Simulation summary

4H-SiC, pair made of a Si-on-C antisite and N replacing C, 4H polytype, charge 0, spin 1/2, on the hexagonal site of C and the quasi-cubic site of C, about Cs symmetry, nucleus: Si with 3 C at 1.87 to 1.90 Å and 1 N at 1.88 Å, 2.78 Å from the atom with the most spin | DD-PBE0 on HSE06 geometries (remark: this charge is never the stable one; the isotropic part lacks core polarization) | isotropic ²⁹Si hyperfine coupling a -9.14 MHz | axial ²⁹Si hyperfine coupling b (A∥ = a + 2b) -6.81 MHz